Simulation summary

antimony tetroxide [I4_1/amd] | HSE06 | theoretical band gap: 0.00 eV; vs expt.: SbO2 (phase not stated): optical gap = 2.95 eV (UV spectroscopy)
Si3CGe2 [P3m1], +2.25% (0001) biaxial strain | PET-OMat-S (machine-learned potential) | V/N: 18.4 Å³/atom
wurtzite cadmium selenide, ε_[0001] = -2%, uniaxial | bond-order (force field) (remark: without LO-TO splitting) | highest phonon wavenumber at q = 0 (without LO–TO splitting): 231 cm-1
PtTe [P63/mmc], at 1 GPa | r2SCAN | N(E) within ~0.2 eV of EF: 0.506 states/eV per atom | Fermi velocity averaged over the Fermi surface: 6.996 10⁵ m/s
Ta3Ca2NaO10 [P4/mmm] | PBE | theoretical smallest direct gap: 2.634 eV
Al2Sc5N7 [R-3m] | PET-OMat-S (machine-learned potential) | G_VRH: 146.3 GPa | Young's modulus E in the Hill approximation: 353.6 GPa | single-crystal elastic constant C11: 407.8 GPa | single-crystal elastic constant C12: 113.6 GPa | single-crystal elastic constant C13: 80.91 GPa | single-crystal elastic constant C33: 454.9 GPa
ferruccite (sodium tetrafluoroborate) | r2SCAN (remark: doubtful) | hole conductivity effective mass (directional harmonic mean): 6.040 m0
C36 Laves phase Co2Nb | r2SCAN | unit cell dimension a: 4.718 Å | lattice constant c: 15.40 Å | mass density: 9.431 g/cc | average nearest-neighbour interatomic distance: 2.486 Å | distance from cobalt to the closest atom in its first coordination shell: 2.340 Å | distance from cobalt to the furthest atom in its first coordination sphere: 2.379 Å; vs expt.: a = 4.74, c = 15.46 Å (C36)